According to r2SCAN+U, tetragonal K₂Na₄Co₂O₅ (space group P4₂/mnm) has a largest spin magnetic moment in an atom-centered sphere of 2.32 μ_B and an energy difference E_non-AM − E_AM between the most stable non-altermagnetic and altermagnetic orders of -67 meV per magnetic atom.